A neutral Al-on-P antisite (site 3 of 4) in In7AlP4As4 (space group Pm) (32-atom cell, from the pure elements) was studied in hybrid DFT (HSE06) (remark: doubtful: it includes the strain energy of another functional's geometry), where its ΔE$_f$ equals 2.70 eV. Ti$_3$Ni$_2$ (space group P4/mmm) was studied in PET-MAD-S 1.6 (machine-learned potential), where its mean atomic volume equals 14.1 Å³ per atom. Within SG4, γ-TeO$_2$ (100) (space group P2$_1$2$_1$2$_1$) (8.6 Å thick film) is found to have an ionization potential of 6.48 eV. Within PET-OMat-S (machine-learned potential), Fe incorporated on the Rh sublattice ($\mathrm{Fe_{Rh}}$) (site 1 of 4) in Rh$_8$Pt$_3$ (space group C2/m) (1/24 substitution) is found to have a substitutional energy of -0.29 eV.